{"formula": "Ga₂TeSe₂", "sg": "I4₁md, tetragonal", "xc": "HSE06", "calculated least direct gap [eV]": 2.66, "calculated band gap with spin-orbit coupling [eV]": 2.32}
{"formula": "V₂TiO₇", "sg": "Pa-3, cubic", "xc": "DD-RSH-CAM", "calculated excess of the least direct gap over the band gap by DD-RSH-CAM [eV]": 0.01}
{"formula": "CdLaAsO", "sg": "P4/nmm, tetragonal", "case": "carriers: holes", "xc": "a model fitted to full electron-phonon transport (PBEsol, on bands fitted to HSE06's, with spin-orbit coupling)", "best power factor with holes, as a mean over directions, by a model fitted to full matrix elements [μW/(cm K²)]": 4.0}
{"formula": "Y₂SeS₂", "sg": "Immm, orthorhombic", "xc": "r2SCAN+rVV10", "lattice thermal conductivity in its best direction at 300 K by the Boltzmann equation in r2SCAN [W/(m K)]": 11.07}
{"formula": "GeSiSe3", "sg": "P21/c", "xc": "r2SCAN, of the electrons alone, at long wavelengths", "birefringence": 0.361, "refractive index": 2.771}
{"formula": "MgMo2O4", "sg": "Fd-3m", "xc": "r2SCAN+U", "remark": "without LO-TO splitting", "top optical phonon [cm-1]": 616}
{"formula": "Ti₆ON₂", "sg": "Pnnm, orthorhombic", "case": "spin-orbit: if heavy", "xc": "r2SCAN with the coupling to phonons", "Sommerfeld coefficient γ in r2SCAN, with any correction for spin-orbit coupling [mJ/(mol K²)]": 8.75}
{"formula": "ZnMgSi₂P₄", "sg": "I-4, tetragonal", "xc": "r2SCAN", "lattice thermal conductivity along a at 300 K by the Boltzmann equation in r2SCAN [W/(m K)]": 19.36, "lattice thermal conductivity along b at 300 K by the Boltzmann equation in r2SCAN [W/(m K)]": 19.36, "lattice thermal conductivity along c at 300 K by the Boltzmann equation in r2SCAN [W/(m K)]": 19.50, "free path beyond which half of the heat is carried at 300 K by the Boltzmann equation in r2SCAN [nm]": 323.7, "mean lattice thermal conductivity with one isotope of each element at 300 K by the Boltzmann equation in r2SCAN [W/(m K)]": 20.02, "share of the heat-carrying phonons' scattering that is by four-phonon collisions at 300 K by the Boltzmann equation in r2SCAN [%]": 5.9}